Computed values

MgZrTeO6 (P-31c); r2SCAN shifted to the HSE06 gap; onset of direct absorption at 1 per μm: 4.85 eV; computed onset above band gap: 0.10 eV; onset of direct absorption at 10 per μm: 5.32 eV; direct absorption at 589 nm: 0.00 per μm; efficiency of an ideal solar cell 0.5 μm thick by direct absorption: 0.0 %
Sc12Co5Te (Immm); DFT-r2SCAN; formation energy: -0.3 eV/atom
Sr3Mg3Ag8 (Immm); DFT-r2SCAN; plasma frequency: 4.59 eV; rms Fermi velocity: 7.10 ×10⁵ m/s; resistivity times mean free path: 17.5 ×10⁻¹⁶ Ω m²; lowest plasma frequency: 4.12 eV; highest plasma frequency: 5.34 eV; resistivity times mean free path along best axis: 13.3 ×10⁻¹⁶ Ω m²
Ag5MnCl8 (I-4); r2SCAN+U+rVV10; computed band gap: 0.0 eV
Sc2Zn15Ga2 (R-3m); DFT-r2SCAN; unscreened plasma energy of free electrons: 4.36 eV; least unscreened plasma energy over polarisations: 4.12 eV; lowest plasmon: 12.93 eV; sunlight absorbed by an opaque piece: 35 %; daylight through a 10 nm film: 12 %; width of hyperbolic range: 0.00 eV
Cs3Sb2Br6Cl3 (P-3m1); r2SCAN + SOC; valence spin splitting: 0.00 meV; valence spin splitting coefficient α: 0.00 eV Å; conduction spin splitting: 0.00 meV; conduction spin splitting coefficient α: 0.00 eV Å
C6H6Au2N4Sn (C2/c), 119Sn Mössbauer spectrum; r2SCAN+rVV10; isomer shift against CaSnO3 or SnO2 (Sn): 1.48 mm/s; quadrupole splitting (Sn): 5.07 mm/s; field gradient Vzz (Sn): -61.1 ×10²¹ V/m²; field gradient's asymmetry (Sn): 0.03
GdIrGe (Pnma); DFT-r2SCAN; sizes of spin moments (with spin-orbit coupling, Gd): 7.04 μB
Tl2SbCl3F2 (P-1); r2SCAN+rVV10; mean Bader charge (Tl): 0.80 e; mean Bader charge (Sb): 1.94 e; mean Bader charge (Cl): -0.68 e; mean Bader charge (F): -0.76 e
Ba2YScTe5 (Cmc21); r2SCAN+rVV10; electrons per atom (filled shells, Ba 5p): 6.0; band centre from the valence band top (filled shells, Ba 5p): -13.09 eV; electrons per atom (filled shells, Y 4d): 1.8; electrons per atom (filled shells, Sc 3d): 1.6; band centre from the valence band top (filled shells, Sc 3d): -1.89 eV; electrons per atom (filled shells, Te 5s): 1.8
LiAgV2O4F4 (P2/c); DFT-r2SCAN; elastic constant (C44): 38.2 GPa; elastic constant (C55): 29.7 GPa; elastic constant (C66): 15.8 GPa; elastic constant (C15): 4.3 GPa; elastic constant (C25): 0.0 GPa; elastic constant (C35): 5.9 GPa
NiAs-type IrSn; DFT-r2SCAN; electrons per atom (filled shells, Ir 5d): 8.2; band centre from the Fermi level (filled shells, Ir 5d): -2.55 eV; electrons per atom (filled shells, Sn 5s): 1.4; band centre from the Fermi level (filled shells, Sn 5s): -7.84 eV; electrons per atom (filled shells, Sn 5p): 2.4; band centre from the Fermi level (filled shells, Sn 5p): -3.72 eV
Ca2CuO2Cl (R-3m); DFT-r2SCAN; quadrupole coupling size (Cu): 52.0 MHz; highest NQR line (Cu): 26.0 MHz; field gradient Vzz (O): 5.33 ×10²¹ V/m²; field gradient's asymmetry (O): 0.00; quadrupole coupling size (O): 3.30 MHz; highest NQR line (O): 0.989 MHz
Ba3YbInS6 (R-3c); r2SCAN+rVV10; volume: 26 Å³/atom
Mg6Rh5Ag (Cmmm); DFT-r2SCAN; colour CIELAB (L*): 82; colour CIELAB (a*): 0.00; colour CIELAB (b*): 6; colour CIELAB (C*): 6
ordered Ba0.5Sr0.5Cu5 (Pmmm); DFT-r2SCAN; electrons per atom (filled shells, Ba 5p): 6.0; band centre from the Fermi level (filled shells, Ba 5p): -13.55 eV; electrons per atom (filled shells, Cu 3d): 9.8; band centre from the Fermi level (filled shells, Cu 3d): -3.06 eV
ordered LaMg0.5Zn1.5Ga2 (P-4m2); DFT-r2SCAN; bulk modulus: 72 GPa
Zr4InSbN2 (P-6m2); DFT-r2SCAN; unscreened plasma energy of free electrons: 3.69 eV; least unscreened plasma energy over polarisations: 2.34 eV; lowest plasmon: 14.64 eV; plasmonic quality −ε1/ε2 at 633 nm: 0.04; sunlight absorbed by an opaque piece: 42 %; daylight through a 10 nm film: 22 %
C6H4Cl2CuN2 (P21/c); r2SCAN+rVV10; magnetic moment: 0.0 μB/atom
TlV2O6 (C2/m); DFT-r2SCAN; reflectance (450 nm): 21 %; reflectance (550 nm): 20 %; reflectance (633 nm): 14 %; reflectance (650 nm): 14 %
ordered CuGaSe0.5S1.5 (C2); r2SCAN shifted to the HSE06 gap; computed onset above band gap: 0.12 eV; onset of direct absorption at 10 per μm: 3.08 eV; direct absorption at 589 nm: 1.7 per μm; efficiency of an ideal solar cell 0.5 μm thick by direct absorption: 21.0 %
La4AsP2S (Imma); r2SCAN+rVV10; reflectance (450 nm): 29 %; reflectance (550 nm): 30 %; reflectance (633 nm): 29 %; reflectance (650 nm): 29 %
Pt3Ag2 (R-3m); DFT-r2SCAN; states at the Fermi level per eV per atom of its element (Pt 5d): 1.02; states at the Fermi level per eV per atom of its element (Ag 4d): 0.10
BN (F-43m); r2SCAN shifted to the HSE06 gap; refractive index at long wavelengths: 2.05; electronic permittivity: 4.19; refractive index at 589 nm: 2.06; Abbe number: 94; onset of direct absorption at 1 per μm: 10.59 eV; computed onset above band gap: 4.80 eV [experiment: refractive index 2.117 (zincblende, nominally at 540-590 nm), electronic permittivity 4.46 (zincblende, 300 K)]